Computed values

Q: What does HSE06-D3(BJ)//r²SCAN+rVV10 give for the reaction NH3(g) → NH2* + H* (dissociative adsorption) at the two atoms of the upper terrace's last dimer (bare Si and bare Si) on otherwise H-covered Si(001)-2×1 with rebonded SB steps (4.73 nm² cell) (remark: r2SCAN+rVV10 missed its lab check on barriers)?
A: The energy barrier measured from the adsorbed state is 0.78 eV, the energy of the transition state above the separated reactants is -0.47 eV and the activation energy for the back reaction is 1.78 eV.

Task: estimate the ωB97M-V//r²SCAN+rVV10 result for the reaction O-H* + Ru(EtCp)(NC4H4) → O-Ru(NC4H4)* + EtCpH (Ru(EtCp)(NC4H4) = (ethylcyclopentadienyl)(pyrrolyl)ruthenium) on methylated amorphous SiO₂ with 2.8 Si-CH₃/nm² and 1.4 OH/nm² (model of SiOCH) (in-plane cell area 1.45 nm²) (remark: r2SCAN+rVV10 missed its lab check on barriers; a lower path may exist; one patch of a glass that a learned potential made; the slab may have a lower form).
Answer: reaction barrier from the adsorbed state 2.57 eV and saddle-point energy relative to the isolated reactants 1.49 eV

Task: estimate the HSE06-D3(BJ)//r²SCAN+rVV10 result for the reaction SiH3Cl(g) → SiH2Cl* + H* (dissociative adsorption; SiH2Cl goes to the Ge atom and H to the Si atom) at the two atoms of one dimer (bare Si and bare Ge) on 2×1-reconstructed Si(001), otherwise H-terminated (in-plane supercell area 2.36 nm²) (remark: r2SCAN+rVV10 missed its lab check on barriers).
Answer: energy barrier measured from the adsorbed state 0.19 eV, energy of the transition state above the separated reactants -0.38 eV and activation energy for the back reaction 1.91 eV

Q: What does ωB97M-V//r²SCAN+rVV10 give for the reaction MoO2Br* + H2 → MoHOBr(OH)* on amorphous Si₃N₄ surface with 4.3 NH₂ and 4.3 NH groups per nm² after MoO₂Br₂ reacts with N-H* to form N-MoO₂Br* and release HBr (in-plane cell area 1.16 nm²) (remark: not checked against measurements; a lower path may exist; its edge-sharing tetrahedra may be unusually reactive; one patch of a glass that a learned potential made; the precursor's own reaction is doubtful; the slab has a lower form)?
A: The reaction barrier from the adsorbed state is 2.12 eV and the saddle-point energy relative to the isolated reactants is 2.00 eV.